DFT results

When WO3 (P63cm) is calculated with r2SCAN shifted to the HSE06 gap, the absorption threshold for vertical transitions at α = 1 μm⁻¹ is 4.10 eV, the calculated absorption onset relative to the band gap is 0.79 eV, the absorption threshold for vertical transitions at α = 10 μm⁻¹ is 4.54 eV, the direct-transition absorption coefficient α(589 nm) is 0.00 per μm and the limiting efficiency of a 0.5-micrometre-thick solar cell based on the direct absorption spectrum is 0.2 %.
When KAg2Cl3 (Cmcm) is calculated with r2SCAN+rVV10 shifted to the HSE06 gap, the absorption threshold for vertical transitions at α = 1 μm⁻¹ is 3.72 eV, the calculated absorption onset relative to the band gap is 0.40 eV, the absorption threshold for vertical transitions at α = 10 μm⁻¹ is 5.11 eV, the direct-transition absorption coefficient α(589 nm) is 0.00 per μm and the limiting efficiency of a 0.5-micrometre-thick solar cell based on the direct absorption spectrum is 0.5 %.
When 2H delafossite copper(I) aluminate is calculated with r2SCAN shifted to the HSE06 gap, the absorption threshold for vertical transitions at α = 1 μm⁻¹ is 3.94 eV, the calculated absorption onset relative to the band gap is 0.44 eV, the absorption threshold for vertical transitions at α = 10 μm⁻¹ is 3.97 eV, the direct-transition absorption coefficient α(589 nm) is 0.00 per μm and the limiting efficiency of a 0.5-micrometre-thick solar cell based on the direct absorption spectrum is 0.0 %.
When NaNp2F7 (C2/m) is calculated with r2SCAN shifted to the HSE06 gap, the absorption threshold for vertical transitions at α = 1 μm⁻¹ is 3.36 eV, the calculated absorption onset relative to the band gap is 0.00 eV, the absorption threshold for vertical transitions at α = 10 μm⁻¹ is 4.94 eV, the direct-transition absorption coefficient α(589 nm) is 0.00 per μm and the limiting efficiency of a 0.5-micrometre-thick solar cell based on the direct absorption spectrum is 1.7 %.
We ran r2SCAN+rVV10 shifted to the HSE06 gap on C6H11NO2 (P-1) and found that its absorption threshold for vertical transitions at α = 1 μm⁻¹ is 6.81 eV, its calculated absorption onset relative to the band gap is 0.22 eV, its absorption threshold for vertical transitions at α = 10 μm⁻¹ is 7.52 eV, its direct-transition absorption coefficient α(589 nm) is 0.00 per μm and its limiting efficiency of a 0.5-micrometre-thick solar cell based on the direct absorption spectrum is 0.0 %.
When Na2InSbCl6 (R3) is calculated with r2SCAN+rVV10 shifted to the HSE06 gap, the absorption threshold for vertical transitions at α = 1 μm⁻¹ is 3.55 eV, the calculated absorption onset relative to the band gap is 0.08 eV, the absorption threshold for vertical transitions at α = 10 μm⁻¹ is 3.66 eV, the direct-transition absorption coefficient α(589 nm) is 0.00 per μm and the limiting efficiency of a 0.5-micrometre-thick solar cell based on the direct absorption spectrum is 1.0 %.
When Mg14NiCoO16 (Pmmm) is calculated with r2SCAN+U shifted to the HSE06 gap, the absorption threshold for vertical transitions at α = 1 μm⁻¹ is 5.11 eV, the calculated absorption onset relative to the band gap is 0.48 eV, the absorption threshold for vertical transitions at α = 10 μm⁻¹ is 5.36 eV, the direct-transition absorption coefficient α(589 nm) is 0.00 per μm and the limiting efficiency of a 0.5-micrometre-thick solar cell based on the direct absorption spectrum is 0.0 %.
We ran r2SCAN+rVV10 shifted to the HSE06 gap on CsLiTeBr6 (P312) and found that its absorption threshold for vertical transitions at α = 1 μm⁻¹ is 3.38 eV, its calculated absorption onset relative to the band gap is 0.06 eV, its absorption threshold for vertical transitions at α = 10 μm⁻¹ is 3.38 eV, its direct-transition absorption coefficient α(589 nm) is 0.00 per μm and its limiting efficiency of a 0.5-micrometre-thick solar cell based on the direct absorption spectrum is 1.8 %.